Calculated properties

Nb8Ag in I4/mmm, -1% biaxial strain in the (001) plane; r2SCAN (remark: without LO-TO splitting); highest Γ-point phonon frequency 230 cm^-1
cubic Ba₂LaBiO₆ in Fm3̄m; PBEsol; softest optical mode frequency at q = 0 (negative if unstable) -149.0 cm^-1; mean clamped-ion dielectric constant 4.894; long-wavelength refractive index n∞ averaged over polarisation directions 2.212; birefringence Δn (ne − no) 0.000
tetragonal PbGaAlS₄ in P4/nbm; HSE06; a-axis length 7.437 Å; lattice parameter c 5.964 Å; density 4.351 g/cm^3; average nearest-neighbor distance 2.386 Å
tetragonal Sc₂AuAg₃ in P4mm; PBEsol (remark: without LO-TO splitting); highest Γ-point phonon frequency 229 cm^-1
tetragonal ordered Cs₀.₅K₀.₅MgSb₀.₇₅As₀.₂₅ in I4mm; PBEsol; polycrystalline longitudinal sound velocity 3.131 km/s; aggregate shear-wave velocity VS 1.816 km/s; Debye temperature ΘD from the average sound velocity 187.9 K
monoclinic FeGa₂S₄ in C2/m; r²SCAN+rVV10 (remark: doubtful: a missing or small moment may come from starting with too little spin, or none); ω_max(Γ) of the simulation cell 452.6 cm^-1
ScPdGa in P-6m2; PBEsol (remark: without LO-TO splitting); highest Γ-point phonon frequency 233 cm^-1
trigonal GaAl₂P₃ in P3m1, [0001] axis strained by -2.4%, remaining dimensions unchanged; DD-r²SCANH; theoretical minimum direct energy gap 2.966 eV